According to ωB97M-V/SMD//B3LYP-D4, the first intermediate in the aqueous cleavage of the Si-O bond of Si(C6H5)(OH)2-OSiH3 (a cluster model of a low-k film or a silane's monolayer) by HF with H3O⁺ (3 further explicit waters, etchant at 1 mol/L, its parts already together, associative path; at this point: adduct) has a Si-O Wiberg bond order (bond to the leaving group) of 0.72, an intrinsic atomic orbital charge on the central Si of 1.83 e, an intrinsic atomic orbital charge on the leaving O of -1.01 e and a Si-F Wiberg bond order (new bond) of 0.51. At the ωB97M-V/SMD//B3LYP-D4 level, the second transition state in the aqueous cleavage of the Si-O bond of Si(OH)2F-OH by acid hydrolysis with H3O⁺ (3 further explicit waters, etchant at 1 mol/L, associative path; at this point: H transfer) shows a Si-O Wiberg bond order (bond to the leaving group) of 0.62, an intrinsic atomic orbital charge on the central Si of 1.95 e and an intrinsic atomic orbital charge on the leaving O of -0.80 e. According to ωB97M-V/SMD//B3LYP-D4, the intermediate in the aqueous cleavage of the Si-O bond of Si(CH3)(OH)2-OSiH3 (a cluster model of a low-k organosilicate) by H3PO4 (4 further explicit waters, etchant at 1 mol/L, associative path; at this point: adduct) has a Si-O Wiberg bond order (bond to the leaving group) of 0.59, an intrinsic atomic orbital charge on the central Si of 1.78 e and an intrinsic atomic orbital charge on the leaving O of -1.04 e. According to ωB97M-V/SMD//B3LYP-D4, the first transition state in the aqueous cleavage of the Si-O bond of Si-OH at a bridgehead of the cage Si(OSiH2O)3SiH (a cluster model of SiO2) by OH⁻ (3 further explicit waters, etchant at 1 mol/L, associative path; at this point: Si-O forms and H transfer) has a Si-O Wiberg bond order (bond to the leaving group) of 0.78, an intrinsic atomic orbital charge on the central Si of 1.90 e, an intrinsic atomic orbital charge on the leaving O of -0.91 e and a Si-O Wiberg bond order (forming bond) of 0.17. According to ωB97M-V/SMD//B3LYP-D4, the second intermediate in the cleavage of the Si–O bond of the SiO2 cluster model Si(OSiH3)(OH)2-OH by H2PO4⁻ in aqueous solution (3 further explicit waters, etchant at 1 mol/L, associative path; at this point: adduct) has a Si-O Wiberg bond order (bond to the leaving group) of 0.35, an intrinsic atomic orbital charge on the central Si of 1.88 e and an intrinsic atomic orbital charge on the leaving O of -0.73 e. According to ωB97M-V/SMD//B3LYP-D4, the second intermediate in the aqueous cleavage of the Si-O bond of Si(NH2)3-OSiH3 (a cluster model of silicon oxynitride) by HF with H3PO4 (3 further explicit waters, etchant at 1 mol/L, its parts already together, associative path; at this point: adduct) has a Si-O Wiberg bond order (bond to the leaving group) of 0.70, an intrinsic atomic orbital charge on the central Si of 1.86 e, an intrinsic atomic orbital charge on the leaving O of -1.02 e and a Si-F Wiberg bond order (new bond) of 0.59. According to ωB97M-V/SMD//B3LYP-D4, the third transition state in the aqueous cleavage of the Si-O bond of Si(CH3)F2-OSiH3 (a cluster model of a low-k organosilicate) by H3PO4 (3 further explicit waters, etchant at 1 mol/L, associative path; at this point: Si-O breaks) has a Si-O Wiberg bond order (bond to the leaving group) of 0.21, an intrinsic atomic orbital charge on the central Si of 1.90 e and an intrinsic atomic orbital charge on the leaving O of -0.88 e. At the ωB97M-V/SMD//B3LYP-D4 level, the intermediate in the aqueous cleavage of the Si-O bond of Si(OSiH3)(CH3)2-OSiH3 (a cluster model of a low-k organosilicate) by H2PO4⁻ (3 further explicit waters, etchant at 1 mol/L, associative path; at this point: adduct) shows a Si-O Wiberg bond order (bond to the leaving group) of 0.49, an intrinsic atomic orbital charge on the central Si of 1.63 e and an intrinsic atomic orbital charge on the leaving O of -1.01 e. According to ωB97M-V/SMD//B3LYP-D4, the first transition state for cleavage of the Si–O bond in the SiO2 cluster model Si(OSiH3)F2-OSiH3 by HF2⁻ in aqueous solution (1 further explicit water, etchant at 1 mol/L, associative path; at this point: Si-F forms) has a Si-O Wiberg bond order (bond to the leaving group) of 0.75, an intrinsic atomic orbital charge on the central Si of 2.03 e, an intrinsic atomic orbital charge on the leaving O of -1.02 e and a Si-F Wiberg bond order (forming bond) of 0.17. At the ωB97M-V/SMD//B3LYP-D4 level, the first transition state in the aqueous cleavage of the Si-O bond of Si(OH)3-OH by OH⁻ (6 further explicit waters, etchant at 1 mol/L, associative path; at this point: Si-O forms and H transfer) shows a Si-O Wiberg bond order (bond to the leaving group) of 0.73, an intrinsic atomic orbital charge on the central Si of 1.89 e, an intrinsic atomic orbital charge on the leaving O of -0.92 e and a Si-O Wiberg bond order (forming bond) of 0.22.